Computed values

When C13H10N4O5 [C2] is calculated with r²SCAN+D3(BJ) (remark: doubtful), the hole effective mass (harmonic mean over directions) is 3.643 m_e.
When hexagonal PtS2 [P6_3mc] is calculated with LDA, the hole effective mass (harmonic mean over directions) is 2.862 m_e, the GH is 35.52 GPa, the Young's modulus E in the Hill approximation is 90.76 GPa, the elastic stiffness coefficient c11 is 189.7 GPa and the elastic stiffness coefficient c12 is 79.74 GPa.
When Se (trigonal, P3121) at ambient pressure is measured, the hole mass is 1.4 m_e (density-of-states). When rhombohedral Se [R-3] (at 4.5 GPa) is calculated with r²SCAN+D3(BJ), the hole effective mass (harmonic mean over directions) is 0.305 m_e.
We ran HSE06 on hexagonal La2O3 [P-3m1] (+3.6% shear strain between [0001] and [1-100]) (remark: doubtful) and found that its hole effective mass (harmonic mean over directions) is 1.528 m_e.
We ran vdW-DF-cx on rhombohedral HgZn2S2Se [R3m] (remark: doubtful: the gap is so narrow that the bands may be inverted) and found that its hole effective mass (harmonic mean over directions) is 0.138 m_e.
We ran rev-vdW-DF2 on bismuthinite (Bi2S3) [Pnma] and found that its hole effective mass (harmonic mean over directions) is 1.647 m_e.
We ran rVV10 on orthorhombic Sn3MgO4 [Amm2] and found that its hole effective mass (harmonic mean over directions) is 0.979 m_e.
We ran r²SCAN on Cu2Ga4S6IBr [P1] (at 3 GPa) (remark: doubtful) and found that its hole effective mass (harmonic mean over directions) is 1.120 m_e.